DFT results

At the PBEsol level, Al3GaZn2O8 (P1) shows a lattice parameter a of 3.091 Å, a unit cell dimension b of 5.352 Å and a lattice parameter c of 8.703 Å. According to PBE, WHfAg2S6 (R3) has a lattice parameter a of 6.453 Å and a lattice parameter c of 17.13 Å. According to PBEsol, Fe_Co (site 1 of 4) in CoRu (P3m1) (25% Fe doping) has a lattice parameter a of 2.610 Å, a lattice parameter c of 16.13 Å, a mean distance between the dopant and its 12 nearest neighbours of 2.554 Å and a ΔV/V (per-atom volumes) of -0.324 %. At the r2SCAN level, Br_I in a sheet of ZnI2 (zinc diiodide) (1/24 substitution) shows a lattice parameter a of 4.162 Å, a geometric thickness (center to center of the outermost atoms) of 3.317 Å, a mean distance between the dopant and its 2 nearest neighbours of 2.449 Å and a change in the in-plane area per atom of -0.669 %. According to r2SCAN, ordered ZnS0.6Se0.4 (I-4m2) has a lattice parameter a of 3.891 Å and a lattice parameter c of 27.46 Å. According to PBE, Cu substituting for Au in Au (Fm-3m) (1 in 27) has a lattice parameter a of 4.140 Å, a mean distance between the dopant and its 12 nearest neighbours of 2.883 Å and a ΔV/V (per-atom volumes) of -1.041 %. At the PBEsol level, Al2ScYN4 (P2/m) shows a lattice parameter a of 5.320 Å, a unit cell dimension b of 3.118 Å and a lattice parameter c of 5.400 Å. According to PBE, N_O in FeCdO2 (R-3m) (12.5% N doping) has a lattice parameter a of 3.165 Å, a lattice parameter c of 16.40 Å, a mean distance between the dopant and its 6 nearest neighbours of 2.213 Å and a ΔV/V (per-atom volumes) of -0.046 %. According to PBEsol, Mg substituting for Sc (site 1 of 3) in Sc5GaN6 (C2/m) (1 in 10) has a lattice parameter a of 16.18 Å, a unit cell dimension b of 3.128 Å, a lattice parameter c of 5.426 Å, a mean distance between the dopant and its 6 nearest neighbours of 2.242 Å and a ΔV/V (per-atom volumes) of -0.483 %. At the PBEsol level, a (110) film of Cd2As2O7 (cadmium pyroarsenate) (around 11 Å in thickness) shows a lattice parameter a of 4.906 Å, a unit cell dimension b of 5.734 Å, a mean distance to the closest neighbouring atom of 1.803 Å and a geometric thickness (center to center of the outermost atoms) of 10.02 Å. At the PBEsol level, Pb_Cu in delafossite CuYO2 (R-3m) (1/7 substitution) shows a lattice parameter a of 3.481 Å, a lattice parameter c of 17.42 Å, a mean distance between the dopant and its 2 nearest neighbours of 2.338 Å and a ΔV/V (per-atom volumes) of 1.280 %. According to PBE, ordered Ge0.3Si0.7 (Cm) has a lattice parameter a of 6.786 Å, a unit cell dimension b of 19.60 Å and a lattice parameter c of 3.919 Å.